{"formula": "Sn3SiS4Se4", "sg": "P-3m1", "xc": "r²SCAN+D3(BJ)", "calculated band gap [eV]": 0.68}
{"formula": "Ba5V3Mn2O15", "sg": "#164", "xc": "r2SCAN", "net magnetic moment [μB per atom]": 0.36}
{"formula": "ordered PbHf0.5Ti0.5O3", "sg": "#25", "case": "+0.5% (001) biaxial strain", "xc": "PET-MAD-S 1.6 (machine-learned potential)", "energy relative to the unstrained cell [meV/atom]": 0.471, "mean in-plane stress, positive in tension [GPa]": 1.129}
{"formula": "HfSn2S5Se", "case": "sheet, +0.75% biaxial strain in its plane", "xc": "SCAN", "remark": "doubtful", "electron affinity [eV]": 5.67}
{"formula": "GeHfO4", "sg": "#11", "case": "+3% [100] uniaxial strain, lateral dimensions fixed", "xc": "PBEsol", "energy relative to the unstrained cell [meV/atom]": 4.255, "uniaxial stress, positive in tension [GPa]": 3.839}
{"formula": "CaTiCd4Sb4", "sg": "#10", "case": "+2.4% [010] uniaxial strain, lateral dimensions fixed", "xc": "PBE", "density of states within about 0.2 eV of the Fermi level [states/eV per atom]": 0.404, "spin polarisation near the Fermi level [%]": 72.89, "largest spin moment on one atom [μB]": 1.814}
{"formula": "PtSe", "sg": "Fm-3m", "case": "on the lattice of PdSe", "xc": "PBEsol", "density of states within about 0.2 eV of the Fermi level [states/eV per atom]": 0.506, "mean Fermi velocity [10⁵ m/s]": 11.17, "shear modulus (Hill average) [GPa]": 33.11, "Young's modulus (Hill average) [GPa]": 92.91, "elastic constant C11 [GPa]": 308.6, "elastic constant C12 [GPa]": 85.90}
{"formula": "VReSTe3", "sg": "#156", "case": "at a pressure of 4 GPa", "xc": "MS2", "density of states within about 0.2 eV of the Fermi level [states/eV per atom]": 0.768}
{"formula": "InAlNSb", "sg": "R3m", "case": "at 4 GPa", "xc": "LDA", "density of states within about 0.2 eV of the Fermi level [states/eV per atom]": 0.213}
{"formula": "ScSi2NbO8", "sg": "#119", "xc": "PBEsol", "mean electron effective mass [electron masses]": 1.87}
{"formula": "ordered CdS0.75Te0.25", "sg": "#156", "case": "-3.6% (0001) biaxial strain", "xc": "LDA", "energy relative to the unstrained cell [meV/atom]": 21.14, "mean in-plane stress, positive in tension [GPa]": -3.669}
{"formula": "ordered Ta0.5Nb0.5Co2", "sg": "#187", "xc": "PBEsol", "formation energy [eV per atom]": -0.23}